monoclinic CHN$_{5}$O$_{2}$ [P2$_{1}$, monoclinic]
functional: r²SCAN+rVV10
per-atom electron population of the occupied N(2p) states: 2.9
occupied N 2p band centre relative to the VBM: -4.20 eV

monoclinic C$_{10}$H$_{14}$BrN$_{3}$O$_{2}$ [Cc, monoclinic]
functional: r²SCAN+rVV10
per-atom electron population of the occupied N(2p) states: 3.5
occupied N 2p band centre relative to the VBM: -5.46 eV
per-atom electron population of the occupied Br(4p) states: 5.7
occupied Br 4p band centre relative to the VBM: -0.74 eV

tetragonal ScFeRuSi$_{2}$ [I$\bar{4}$m2, tetragonal]
functional: r²SCAN
per-atom electron population of the occupied Sc(3d) states: 1.8
centre of gravity of the occupied Sc 3d states with respect to the Fermi energy: -2.25 eV
per-atom electron population of the occupied Fe(3d) states: 6.7
centre of gravity of the occupied Fe 3d states with respect to the Fermi energy: -2.97 eV
per-atom electron population of the occupied Ru(4d) states: 7.6
centre of gravity of the occupied Ru 4d states with respect to the Fermi energy: -2.93 eV

monoclinic YAu$_{3}$Si$_{2}$ [C2/m, monoclinic]
functional: r²SCAN
per-atom electron population of the occupied Y(4d) states: 2.1
centre of gravity of the occupied Y 4d states with respect to the Fermi energy: -3.03 eV
per-atom electron population of the occupied Au(5d) states: 9.6
centre of gravity of the occupied Au 5d states with respect to the Fermi energy: -5.32 eV
per-atom electron population of the occupied Si(3p) states: 3.2
centre of gravity of the occupied Si 3p states with respect to the Fermi energy: -3.92 eV

La4YN4 [C2/m]
functional: r²SCAN
per-atom electron population of the occupied N(2p) states: 4.0
centre of gravity of the occupied N 2p states with respect to the Fermi energy: -2.94 eV

tetragonal Ba$_{9}$In$_{4}$N [I4/m, tetragonal]
functional: r²SCAN
per-atom electron population of the occupied Ba(5p) states: 6.0
centre of gravity of the occupied Ba 5p states with respect to the Fermi energy: -14.13 eV
per-atom electron population of the occupied In(5s) states: 1.7
centre of gravity of the occupied In 5s states with respect to the Fermi energy: -4.83 eV
per-atom electron population of the occupied In(5p) states: 3.1
centre of gravity of the occupied In 5p states with respect to the Fermi energy: -0.65 eV

rhombohedral Na$_{3}$Tl$_{3}$ZnBr$_{8}$ [R$\bar{3}$m, rhombohedral]
functional: r²SCAN+rVV10
per-atom electron population of the occupied Tl(6s) states: 1.9
occupied Tl 6s band centre relative to the VBM: -3.70 eV
per-atom electron population of the occupied Tl(6p) states: 0.8
per-atom electron population of the occupied Zn(3d) states: 10
occupied Zn 3d band centre relative to the VBM: -6.02 eV
per-atom electron population of the occupied Br(4p) states: 5.6

triclinic C$_{24}$H$_{34}$N$_{2}$O$_{12}$ [P$\bar{1}$, triclinic]
functional: r²SCAN+rVV10
per-atom electron population of the occupied C(2p) states: 2.6
occupied C 2p band centre relative to the VBM: -5.18 eV
per-atom electron population of the occupied H(1s) states: 0.6
occupied H 1s band centre relative to the VBM: -6.47 eV
per-atom electron population of the occupied O(2p) states: 4.7
occupied O 2p band centre relative to the VBM: -4.37 eV

rhombohedral Ba$_{6}$IrPtAg$_{2}$ [R3, rhombohedral]
functional: r²SCAN
per-atom electron population of the occupied Ag(4d) states: 9.9
centre of gravity of the occupied Ag 4d states with respect to the Fermi energy: -4.83 eV

rhombohedral Mg$_{2}$Ni$_{3}$Ge$_{2}$ [R3m, rhombohedral]
functional: r²SCAN
per-atom electron population of the occupied Ni(3d) states: 9.0
centre of gravity of the occupied Ni 3d states with respect to the Fermi energy: -2.15 eV
per-atom electron population of the occupied Ge(4s) states: 1.6
centre of gravity of the occupied Ge 4s states with respect to the Fermi energy: -9.43 eV
per-atom electron population of the occupied Ge(4p) states: 3.6
centre of gravity of the occupied Ge 4p states with respect to the Fermi energy: -3.86 eV

triclinic C$_{20}$H$_{32}$MnN$_{6}$O$_{12}$ [P$\bar{1}$, triclinic]
functional: r²SCAN+rVV10
per-atom electron population of the occupied N(2p) states: 3.3
occupied N 2p band centre relative to the VBM: -6.20 eV
per-atom electron population of the occupied H(1s) states: 0.6
occupied H 1s band centre relative to the VBM: -6.81 eV
per-atom electron population of the occupied Mn(3d) states: 5.2
occupied Mn 3d band centre relative to the VBM: -1.77 eV

rhombohedral La$_{6}$CoRh [R$\bar{3}$, rhombohedral]
functional: r²SCAN
per-atom electron population of the occupied Rh(4d) states: 8.3
centre of gravity of the occupied Rh 4d states with respect to the Fermi energy: -3.04 eV

BiAl(PO4)2 [C2/m]
functional: r²SCAN
per-atom electron population of the occupied Bi(6s) states: 1.9
occupied Bi 6s band centre relative to the VBM: -8.17 eV
per-atom electron population of the occupied Bi(6p) states: 1.1
occupied Bi 6p band centre relative to the VBM: -4.16 eV
per-atom electron population of the occupied Al(3p) states: 0.7
occupied Al 3p band centre relative to the VBM: -5.63 eV

trigonal BaAg$_{2}$MgV$_{2}$O$_{8}$ [P$\bar{3}$, trigonal]
functional: r²SCAN
per-atom electron population of the occupied O(2p) states: 5.0
occupied O 2p band centre relative to the VBM: -2.83 eV

cubic Mg$_{3}$Ag$_{2}$Al [Fd$\bar{3}$m, cubic]
functional: r²SCAN
per-atom electron population of the occupied Ag(4d) states: 9.8
centre of gravity of the occupied Ag 4d states with respect to the Fermi energy: -5.90 eV
per-atom electron population of the occupied Al(3p) states: 3.3
centre of gravity of the occupied Al 3p states with respect to the Fermi energy: -3.24 eV

orthorhombic calcium azide (Ca(N$_{3}$)$_{2}$) [Fddd, orthorhombic]
functional: r²SCAN
per-atom electron population of the occupied N(2p) states: 3.3
occupied N 2p band centre relative to the VBM: -4.36 eV

orthorhombic LiBaLaS$_{3}$ [Pnma, orthorhombic]
functional: r²SCAN+rVV10
per-atom electron population of the occupied Ba(5p) states: 6.0
occupied Ba 5p band centre relative to the VBM: -11.87 eV
per-atom electron population of the occupied La(5d) states: 1.8
per-atom electron population of the occupied La(4f) states: 0.2
occupied La 4f band centre relative to the VBM: -1.06 eV
per-atom electron population of the occupied S(3p) states: 5.1

orthorhombic CoNiAs [Amm2, orthorhombic]
functional: r²SCAN
per-atom electron population of the occupied As(4p) states: 3.9
centre of gravity of the occupied As 4p states with respect to the Fermi energy: -5.38 eV

cubic La$_{6}$Sn$_{2}$NF [Fm$\bar{3}$m, cubic]
functional: r²SCAN+rVV10
per-atom electron population of the occupied Sn(5p) states: 2.9
centre of gravity of the occupied Sn 5p states with respect to the Fermi energy: -2.08 eV
per-atom electron population of the occupied N(2p) states: 3.7
centre of gravity of the occupied N 2p states with respect to the Fermi energy: -3.82 eV
per-atom electron population of the occupied F(2p) states: 5.3
centre of gravity of the occupied F 2p states with respect to the Fermi energy: -9.04 eV

hexagonal LiNiGa [P6$_{3}$/mmc, hexagonal]
functional: r²SCAN
per-atom electron population of the occupied Ni(3d) states: 8.9
centre of gravity of the occupied Ni 3d states with respect to the Fermi energy: -1.81 eV
per-atom electron population of the occupied Ga(4s) states: 1.3
centre of gravity of the occupied Ga 4s states with respect to the Fermi energy: -6.72 eV
per-atom electron population of the occupied Ga(4p) states: 2.6
centre of gravity of the occupied Ga 4p states with respect to the Fermi energy: -2.95 eV

LuScS2Cl2 [Pmm2]
functional: r²SCAN+rVV10
per-atom electron population of the occupied Lu(5d) states: 1.9
per-atom electron population of the occupied Lu(4f) states: 14
occupied Lu 4f band centre relative to the VBM: -3.52 eV
per-atom electron population of the occupied Sc(3d) states: 1.5
per-atom electron population of the occupied S(3p) states: 4.8
occupied S 3p band centre relative to the VBM: -1.82 eV

orthorhombic Y$_{3}$Co$_{6}$Ge$_{5}$ [Pmmn, orthorhombic]
functional: r²SCAN
per-atom electron population of the occupied Y(4d) states: 2.2
centre of gravity of the occupied Y 4d states with respect to the Fermi energy: -2.76 eV
per-atom electron population of the occupied Co(3d) states: 7.9
centre of gravity of the occupied Co 3d states with respect to the Fermi energy: -2.11 eV
per-atom electron population of the occupied Ge(4s) states: 1.4
centre of gravity of the occupied Ge 4s states with respect to the Fermi energy: -9.22 eV

CsTl3U2Te6 [C2/m]
functional: r²SCAN+rVV10
per-atom electron population of the occupied Cs(5p) states: 6.0
occupied Cs 5p band centre relative to the VBM: -8.47 eV
per-atom electron population of the occupied Tl(6s) states: 1.9
occupied Tl 6s band centre relative to the VBM: -4.98 eV
per-atom electron population of the occupied Tl(6p) states: 1.1
per-atom electron population of the occupied U(6d) states: 2.4

monoclinic Rb$_{2}$Ag$_{2}$PaTe$_{4}$ [C2/m, monoclinic]
functional: r²SCAN+rVV10
per-atom electron population of the occupied Rb(4p) states: 6.0
occupied Rb 4p band centre relative to the VBM: -11.89 eV
per-atom electron population of the occupied Ag(4d) states: 9.9
occupied Ag 4d band centre relative to the VBM: -4.40 eV
per-atom electron population of the occupied Pa(6d) states: 2.5
per-atom electron population of the occupied Pa(5f) states: 1.9

monoclinic (H$_{3}$O)$_{2}$HfF$_{6}$ [C2/c, monoclinic]
functional: r²SCAN+rVV10
per-atom electron population of the occupied Hf(5d) states: 1.4
occupied Hf 5d band centre relative to the VBM: -2.79 eV
per-atom electron population of the occupied O(2p) states: 5.0
occupied O 2p band centre relative to the VBM: -3.87 eV
per-atom electron population of the occupied H(1s) states: 0.4
occupied H 1s band centre relative to the VBM: -6.36 eV

monoclinic VNi$_{6}$Ir$_{2}$ [C2/m, monoclinic]
functional: r²SCAN
per-atom electron population of the occupied V(3d) states: 3.9
centre of gravity of the occupied V 3d states with respect to the Fermi energy: -2.74 eV
per-atom electron population of the occupied Ni(3d) states: 8.8
centre of gravity of the occupied Ni 3d states with respect to the Fermi energy: -2.21 eV
per-atom electron population of the occupied Ir(5d) states: 8.0
centre of gravity of the occupied Ir 5d states with respect to the Fermi energy: -3.67 eV

tetragonal CaAu$_{2}$GaSn [P4/nmm, tetragonal]
functional: r²SCAN
per-atom electron population of the occupied Sn(5s) states: 1.6
centre of gravity of the occupied Sn 5s states with respect to the Fermi energy: -7.36 eV
per-atom electron population of the occupied Sn(5p) states: 2.9
centre of gravity of the occupied Sn 5p states with respect to the Fermi energy: -3.46 eV

orthorhombic RbGaO$_{2}$ [Pbca, orthorhombic]
functional: r²SCAN
per-atom electron population of the occupied O(2p) states: 5.1
occupied O 2p band centre relative to the VBM: -1.30 eV

TiMnFeSn [F-43m]
functional: r²SCAN
per-atom electron population of the occupied Ti(3d) states: 3.0
centre of gravity of the occupied Ti 3d states with respect to the Fermi energy: -1.86 eV
per-atom electron population of the occupied Mn(3d) states: 5.7
centre of gravity of the occupied Mn 3d states with respect to the Fermi energy: -3.05 eV
per-atom electron population of the occupied Fe(3d) states: 6.8
centre of gravity of the occupied Fe 3d states with respect to the Fermi energy: -2.74 eV

tetragonal Pb$_{2}$IBrF$_{2}$ [P4mm, tetragonal]
functional: r²SCAN+rVV10
per-atom electron population of the occupied Pb(6s) states: 1.9
occupied Pb 6s band centre relative to the VBM: -6.27 eV
per-atom electron population of the occupied Pb(6p) states: 1.0
occupied Pb 6p band centre relative to the VBM: -3.48 eV
per-atom electron population of the occupied I(5p) states: 5.3
occupied I 5p band centre relative to the VBM: -1.07 eV

orthorhombic Ag$_{2}$SnTe$_{3}$ [Fdd2, orthorhombic]
functional: r²SCAN+rVV10
per-atom electron population of the occupied Ag(4d) states: 9.9
centre of gravity of the occupied Ag 4d states with respect to the Fermi energy: -4.20 eV
per-atom electron population of the occupied Sn(5s) states: 1.4
centre of gravity of the occupied Sn 5s states with respect to the Fermi energy: -8.41 eV
per-atom electron population of the occupied Sn(5p) states: 2.2
per-atom electron population of the occupied Te(5s) states: 1.8

monoclinic C$_{11}$H$_{11}$NO$_{2}$ [P2$_{1}$, monoclinic]
functional: r²SCAN+rVV10
per-atom electron population of the occupied N(2p) states: 3.8
occupied N 2p band centre relative to the VBM: -6.35 eV